{"compound": "one Al adatom on the Ta(110) surface biaxially compressed by 3%", "method": "r²SCAN+rVV10", "minimum adatom–Ta distance at the TS of the lowest-barrier hop [Å]": 2.63, "saddle-point height over the outermost atom of the clean surface, lowest-energy hopping path [Å]": 2.10, "net Bader charge at the saddle point of the lowest-energy hopping path [e]": 0.15, "magnitude of the adatom's Hirshfeld spin moment at the transition state of the lowest-barrier hop [μB]": 0.00}
{"compound": "isolated W adatom on Cu(100) with 25% Ta in the top layer", "method": "r²SCAN+rVV10", "remark": "a lower site may have been missed; the adatom is metastable, as it's lower once it enters or rearranges the surface; the adatom is partly embedded, or the surface buckles under it; the added element's arrangement is assumed", "minimum adatom–Ta distance in the ground-state adsorption geometry [Å]": 2.35, "height above the topmost atom of the clean surface at the most stable adsorption site [Å]": 1.19, "q_Bader at the most stable adsorption site [e]": 0.05, "absolute Hirshfeld spin moment of the adatom at its most stable site [μB]": 0.00}